When GeHf₂C₂Sn [I4̄m2] is calculated with PET-MAD-S 1.6 (machine-learned potential) (remark: doubtful: it relaxed to a cell whose proportions differ from the given one's by over 8%), the minimum optical phonon frequency ω_min at the Γ point (imaginary modes negative) is 25.51 cm^-1. When BiLu₂O₂ [I4/mmm] is calculated with GGA-PBEsol, the N(E) within ~0.2 eV of EF is 0.111 states/eV per atom, the G_Hill is 37.97 GPa, the Hill Young's modulus EH is 98.22 GPa, the stiffness matrix element C11 is 151.6 GPa, the stiffness matrix element C12 is 79.42 GPa and the stiffness matrix element C13 is 35.72 GPa. When GaAlNb₆ [Pm3̄] is calculated with AM05, the N(E) within ~0.2 eV of EF is 1.480 states/eV per atom. We ran r²SCAN on H₄Hg₂N₂BrCl [Pmm2] ((001) biaxial strain, ε = +1.2%) and found that its average volume per atom is 16.3 Å³ per atom. When WHf₃O₈ [P4̄m2] is calculated with GGA-PBEsol, the average volume per atom is 10.6 Å³ per atom. We ran BEEF-vdW on Pt₇Mn₃ [C2/m] (FM ordering) and found that its total magnetic moment per atom is 1.28 Bohr magnetons per atom. We ran HSE on Cs2SiS3 [C2/m] (+1% uniaxial strain along [100]) (remark: doubtful) and found that its directionally averaged hole effective mass (harmonic mean) is 2.338 mₑ. We ran MACE-MPA-0 (machine-learned potential) on Pd₇Ge₄ [Imm2] and found that its enthalpy of formation is -0.48 eV per atom. When TaRb₂FrTe₄ [P4̄2m] (ordering with P222 symmetry, 67% of pairs unlike) is calculated with HSE, the average volume per atom is 47.2 Å³ per atom. We ran optB88-vdW on AlTa₂HfC₄ [P1] (ordering with P1 symmetry, 58% of pairs unlike) (remark: doubtful: it includes the strain energy of another functional's geometry) and found that its configurational energy (C2/m ordering taken as zero) is 4.745 meV per atom. We ran r²SCAN on Ta₂Ag₂Se₅S [Cm] (uniaxial [010] strain of +2%) and found that its maximum first-shell S–neighbour separation r_max is 2.690 Å and its average transverse strain is -0.420 %. We ran GGA-PBEsol on PdAu₃ [I4/mmm] (using the Au₃Cu cell parameters) and found that its bulk modulus is 225 GPa.